| Formula | Space group | Method | Remark | Calculated band gap [eV] | measured |
|---|---|---|---|---|---|
| Rb₂TaAgPo₄ | Fddd | r2SCAN+rVV10 | - | 1.41 | - |
| Sr2Ru3O10 | C2/m | r2SCAN meta-GGA | - | 0.27 | - |
| Na2PtH6 | Fm-3m | HSE06 hybrid DFT | - | 4.66 | - |
| Sm₃Pd₃Bi₄ | I4̄3d | r2SCAN meta-GGA | 4f levels left out | 0.00 | - |
| BaMg(CO₃)₂ | R3̄c | DFT (PBE) | - | 4.56 | - |
| GeSi₂O₆ | Fdd2 | HSE06 hybrid DFT | - | 6.94 | - |
| CsInP₂ | P2₁ | HSE06 hybrid DFT | - | 2.12 | - |
| Ac₂TiSeS₄ | Pmc2₁ | r2SCAN+rVV10 | - | 0.32 | - |
| Rb2PtC2 | P-3m1 | HSE06 hybrid DFT | - | 1.81 | - |
| LuHO | F4̄3m | r2SCAN+rVV10 | - | 4.03 | - |
| CaVP₂Se₆ | R3 | r2SCAN+rVV10 | - | 1.04 | - |
| NaCu₄Si₂ | R3̄m | r2SCAN+rVV10 | - | 0.00 | - |
| MnPd5Au2 | P4/mmm | r2SCAN meta-GGA | - | 0.00 | - |
| hexagonal Ge₂Sb₂Te₅ | - | HSE06 hybrid DFT | - | 0.00 | optical gap = 0.5 eV (hexagonal) |
| MnGeP2 | I-42d | HSE06 hybrid DFT | - | 1.98 | - |
| CoAlH₆ | R3̄ | r2SCAN meta-GGA | - | 1.65 | - |